crystal & case & theory & remark & harmonic wavenumber [1/cm] \\
\hline
α-quartz SiO$_{2}$(10$\bar{1}$0) surface with 7.6 vicinal silanols/nm² & band of the O-H stretch of hydrogen-bonded OH bonded to Si (the higher in wavenumber of 2 such; one mode per cell) at the reacting site after the step O-H* + HfCl4 → O-HfCl3* + HCl, in-plane cell area of 1.3 nm² & rev-vdW-DF2 & such values missed their lab check in r2SCAN+rVV10; the product may have lower forms & 3411 \\